Calculated properties

## SiGe$_5$O$_{12}$ (Cm, No. 8)
MS2 results
remark: doubtful: it includes the strain energy of another functional's geometry
ΔH$_{mix}$ relative to SiO$_2$ (Ibam) and GeO$_2$ (Ibam): 7.316 meV per atom